With r2SCAN+rVV10, we obtain for a free-standing (111) film of 6 cation layers cut from polar orthorhombic (Pca21) ZrO2 (polar axis c, with 1 × (OH⁻ added on the positive face and H⁺ added on the negative face), doped with 1 Sr for Zr and 1 O vacancy per 46 Å² cell, dopants in the outermost cation layer at the polarization's negative face) (remark: not checked against measurements; includes a lasting rearrangement of the host) an average effective coordination number (ECN) of strontium atoms of 6.6, an average nearest-neighbor bond length of Sr of 2.508 Å, an average atoms-in-molecules (AIM) charge on strontium of 1.64 e, a minimum distance between Sr and the oxygen vacancy of 1.90 Å and an average change in bond vectors far from the dopants of 0.01 Å.